| Compound | Symmetry | System | Theory | Remark | Result | expt. |
|---|---|---|---|---|---|---|
| Al3As2Bi | I-4m2 | (100) surface, 10.4 Å film | PET-OMAD-S (machine-learned potential) | - | surface energy 0.58 J/m2 | - |
| Sn$_{2}$GeSeTe$_{2}$ | P3m1 | neutral tin-on-selenium antisite, 24-atom host supercell, chemical potentials taken from the elemental phases | r2SCAN | doubtful | defect formation enthalpy ΔH$_{f}$ 1.65 eV | - |
| alpha-Fe | - | (001) face, 7.2-Å-thick slab | PBE | doubtful: it includes the strain energy of another functional's geometry | surface energy 2.48 J/m2 | Fe (Im-3m): mean surface energy 1.95 J/m² (in ultra high vacuum or helium) |
| InGaAsBi | R3m | (11-20) surface, 6.6 Å film | HSE06+D4 | - | ionization potential 4.73 eV | - |